Simulation summary

Ag$_2$CrO$_2$, (10$\bar{1}$0) thin film, with a thickness of about 10 Å | HSE06 hybrid DFT | net magnetic moment μ 0.56 Bohr magnetons per atom
stannite SnHgCu$_{2}$Te$_{4}$, Sn-site Pb, 1 in 4 | HSE06 hybrid DFT (remark: doubtful: it includes the strain energy of another functional's geometry) | ΔE$_{sub}$ 0.62 eV
Cr2Mn, (0001) film, about 12 Å thick ({111} on the underlying cubic axes), with V for the outermost Cr | HISS | vacuum work function 3.40 eV
ilmenite NiTiO3 [R-3], P substituting for O, 1 in 24 | r2SCAN meta-GGA (remark: not the ground state) | lattice parameter a 5.076 Å | unit-cell edge length c 13.90 Å | average distance from the dopant site to its 4 nearest neighbors 2.251 Å | ΔV/V (per-atom volumes) 3.068 %
tsumgallite (HGaO$_2$), (010) surface, 7.4 Å thick film | r2SCAN meta-GGA | electron affinity (EA) 3.69 eV
CsLaSTe [R3m] | DFT (PBEsol) | calculated smallest direct gap 1.959 eV
WAlO4 [C2/m], Zn substituting for Al, 1 in 8 | r2SCAN meta-GGA | calculated width of the largest electronic gap close to E$_F$ 0.817 eV | calculated HOMO-LUMO energy gap ΔE$_{HL}$ 0.000 eV
Mo5S3Se7 [Cm], Te substituting for S (site 2 of 3), 16.7% Te | PBE0 | calculated width of the largest electronic gap close to E$_F$ 2.107 eV | calculated HOMO-LUMO energy gap ΔE$_{HL}$ 2.107 eV